Formula; Symmetry; Case; Functional; Remark; Result; measured
MnP-type CoP; -; -; r2SCAN; -; "largest atomic moment 0.31 μB; magnetisation 0.15 T; size of the spin polarisation at Fermi level 53 %; lead of parallel spins over the best other order 7 meV per magnetic atom"; -
C1 Ga3; P-1; -; r2SCAN; -; volume 17.1 Å³/atom; -
Ag1 As4 Ga1 Ge2; I-4; -; r2SCAN+rVV10; -; energy of formation -0.08 eV/atom; -
Au3 Mo1 P2; P4/mmm; -; r2SCAN+rVV10; -; energy of formation 0.01 eV/atom; -
CaCdVO3Te; P21; -; r2SCAN+rVV10; -; volume 20.1 Å³/atom; -
Hf1 Mn1 Zn2; Fm-3m; -; r2SCAN; -; energy of formation -0.15 eV/atom; -
NaMoSi2O6; P-1; -; r2SCAN; -; volume 11.0 Å³/atom; -
Ca2La2O5; C2/m; -; r2SCAN; -; volume 17.2 Å³/atom; -
BeAl2O4; Fd-3m; -; HSE06; -; calculated band gap 8.64 eV; BeAl2O4 (chrysoberyl, Pnma): band gap 9.0 eV (single crystal)
Co2 La1 Nd1; R3m; -; r2SCAN; -; "density 6.51 g/cm³; states at Fermi level 0.76 per eV per atom"; -
Cr1 Fe1 Ge1; P4/mmm; -; r2SCAN; -; net moment 0.04 μB/atom; -
Al1 Mn2 Ti1; Fm-3m; -; r2SCAN; -; "largest atomic moment 2.98 μB; magnetisation 0.89 T; size of the spin polarisation at Fermi level 25 %"; -
InSn2As; Pmmn; (111) surface; r2SCAN+rVV10; -; surface energy 0.70 J/m2; -
rock-salt LiI; -; -; r2SCAN; -; energy of formation -1.37 eV/atom; formation enthalpy -270.3 kJ/mol (cubic, 298 K)
Mg2 Mn1 N4 Ru1; Imma; -; r2SCAN; -; energy of formation -0.55 eV/atom; -
Fe1 La2 N3 Si1 Ti1; P2₁/m; -; r2SCAN; -; "largest atomic moment 2.34 μB; magnetisation 0.00 T; size of the spin polarisation at Fermi level 0.00 %; lead of parallel spins over the best other order -52 meV per magnetic atom"; -
Al1 Nb1 O6 Pt1; Pbcn; -; r2SCAN; -; "density 7.37 g/cm³; energy above competing phases 43 meV/atom; cohesive energy 5.86 eV/atom"; -
B1 ScN; -; -; r2SCAN; -; energy of formation -2.18 eV/atom; formation enthalpy -75 kcal/mol (298 K)
Fe1 Ru3 (221) surface; Pm-3m; -; r2SCAN; -; work function 4.57 eV; -
chalcopyrite MgSnP₂; -; -; r2SCAN; -; net moment 0.00 μB/atom; -
N5 Nb1 Ni1 Ti2; Cm; -; r2SCAN; the magnetic order is undecided; "largest atomic moment 1.46 μB; magnetisation 0.24 T; lead of parallel spins over the best other order 1 meV per magnetic atom"; -
Co1 Si2 Tc1; P2₁; spin polarisation off; r2SCAN; -; "density 7.30 g/cm³; cohesive energy 5.53 eV/atom; states at Fermi level 0.559 per eV per atom"; -
Pt3 Si1 Y2; Pc; -; r2SCAN; -; volume 19.2 Å³/atom; -
alpha-Sr₂VO₄; I4/mmm; -; r2SCAN+U; -; "density 5.16 g/cm³; energy above competing phases -10 meV/atom"; -